Calculated properties

| Formula | System | Theory | Remark | Lower limit of log10 of the uptake rate on oxidised Cu over that on SiO2 (250 °C) | Lower limit of log10 of the uptake rate on oxidised Cu over that on SiO2 (350 °C) | Upper limit of log10 of the uptake rate on oxidised Cu over that on SiO2 (250 °C) | Upper limit of log10 of the uptake rate on oxidised Cu over that on SiO2 (350 °C) |
|---|---|---|---|---|---|---|---|
| Cu2O(100) with 5.6 bridging OH per nm² (a model of copper's native oxide) versus amorphous SiO2 with 4.1 OH per nm² | initial uptake of tricarbonyl(trimethylenemethane)ruthenium after the inhibitor butanethiol (100 Pa; a layer with a one-molecule gap in each cell wherever it stays), precursor at 10 Pa | transition-state theory on HSE06-D3(BJ)//r2SCAN+rVV10 (no better than guessing on published processes) | r2SCAN+rVV10 missed its lab check on sticking probabilities; first steps on ideal surfaces, not a film's selectivity; one patch of a glass that a learned potential made; the limits are for a further step that takes 1 s or no time; the reference surface relaxed to a lower form; the slab has a lower form; this approach missed its lab check on selectivity; uptake on oxidised Cu may be too low | -34.3 | -28.7 | -32.0 | -24.8 |